{"formula": "amorphous InGaZnO4 of low density (4.75 g/cm³)", "case": "O atom (bonded to 4 Zn; 3.63 Å from the defect) at an O vacancy holding one H (charge +1; as H on metal; the missing O was bonded to 1 In and 2 Ga; nearest metals In at 2.0 Å, Ga at 2.7 Å, Ga at 2.9 Å, Zn at 3.2 Å and Zn at 3.3 Å)", "xc": "LAK on r²SCAN geometries", "remark": "such values missed their lab check; a learned potential made the glass; includes a lasting rearrangement of the glass", "electric quadrupole coupling constant C_Q of the O-17 nucleus [MHz]": 2.27}